Task: estimate the r2SCAN result for Pt8CoCr2 (C2/m).
Answer: D(EF) with spin-orbit interaction 0.92 per eV per atom and atomization energy per atom with SOC 5.02 eV per atom

Q: What does r2SCAN give for TaV2Ga2 (C2/m)?
A: The mean ε2 over 800–2500 nm (interband only, no Drude term) is 40.

Task: estimate the r2SCAN result for CuCo5Sc2B2 (P4/mbm).
Answer: Sc 3d projected DOS at the Fermi level (states/eV per Sc atom) 0.32, Co 3d projected DOS at the Fermi level (states/eV per Co atom) 0.52, Cu 3d projected DOS at the Fermi level (states/eV per Cu atom) 0.25 and B 2p projected DOS at the Fermi level (states/eV per B atom) 0.18

Task: estimate the HSE06 result for Hg2Ba5Sb4O2 (C2/m).
Answer: calculated E_gap 0.05 eV

Q: What does r2SCAN give for Cu9Ni2La (I41/amd)?
A: The hyperbolic bandwidth is 0.00 eV and the mean ε2 over 800–2500 nm (interband only, no Drude term) is 43.

Q: What does r2SCAN+rVV10 give for Ba3CrS5 (P63/mcm)?
A: The zz component of the Ba electric-field-gradient tensor in its principal axis system is -14.4 ×10²¹ V/m², the barium electric field gradient (EFG) asymmetry parameter is 0.76, the Ba NQCC (absolute value) is 82.0 MHz, the max. NQR freq. (Ba) is 44.8 MHz, the zz component of the Cr electric-field-gradient tensor in its principal axis system is -0.64 ×10²¹ V/m² and the chromium electric field gradient (EFG) asymmetry parameter is 0.00.

Task: estimate the r2SCAN result for ordered LaGa0.5Al0.5 (P21/m).
Answer: Bader volume averaged over La sites 27.7 Å^3, Bader volume averaged over Ga sites 32.7 Å^3 and Bader volume averaged over Al sites 27.4 Å^3

Task: estimate the r2SCAN+rVV10 result for Th2Rb2S5 (Cmce).
Answer: calculated minimum vertical gap between the valence and conduction bands 1.54 eV and calculated Eg (with SOC) 1.42 eV

Q: What does r2SCAN give for gadolinium molybdate (Gd2Mo3O12) (P-421m)?
A: The mh* (ab plane) is 36 m_0.

Q: What does r2SCAN give for Ni4PdPt (C2/m)?
A: The local magnetic moment on Pd is 0.30 μB and the local magnetic moment on Pt is 0.37 μB.

Q: What does HSE06 give for Ba2PrUO6 (I4/m) (remark: 4f moments left out)?
A: The max. abs. magnetic moment per U atom (within atomic spheres) is 0.88 μB.

Task: estimate the r2SCAN+rVV10 result for RuRb2Br2Cl4 (I4/mmm).
Answer: mh* (ab plane) 4.3 m_0 and c-axis hole mass mh,c 3.2 m_0

Q: What does r2SCAN give for InEuN (P4/nmm)?
A: The ρλ product along the least favorable axis is 43.0 ×10⁻¹⁶ Ω m² and the current spin polarization is -59 %.

Q: What does r2SCAN give for CrFe5Al2 (I4/mmm)?
A: The ΔHf is 0.00 eV per atom.

Q: What does r2SCAN+U give for LaMnO3 (Pm-3m)?
A: The ħω_p (intraband, unscreened) is 3.40 eV, the first (lowest) plasmon energy is 12.26 eV, the solar absorptance of an opaque sample is 70 %, the visible light transmittance of a 10 nm film is 82 % and the mean ε2 over 800–2500 nm (interband only, no Drude term) is 3.3.

Q: What does r2SCAN give for ordered In0.75Ga0.25 (Pmmn)?
A: The real permittivity ε′ at 633 nm is -39 and the ε2 at 633 nm is 23.